crystal & case & method & remark & result \\
\hline
polar orthorhombic (Pca21) HfO2 with Be on 3.12% of the cation sites and compensating vacancies on 1.56% of the O sites & (001) film at -2% biaxial strain, one quasi-random Hf31BeO63 cell, uniform polarization reversal with the polar and spacer layers swapping roles & r²SCAN+rVV10 & not checked against measurements & switching barrier 63.9 meV per formula unit; energy of the reversed state relative to the start, with the dopants left in place -9.7 meV per formula unit; spontaneous polarization (half the charge switched along c) 53.1 μC/cm² \\
wurtzite GaN alloyed with Ca and Sn at 4.17% and 4.17% of the cation sites, respectively & zero pressure, single Ga₄₄Ca₂Sn₂N₄₈ SQS realization, lowest switching path found with all atoms free to move independently, 48 f.u. & DFT-LDA & not checked against measurements & switching barrier 109.3 meV per formula unit \\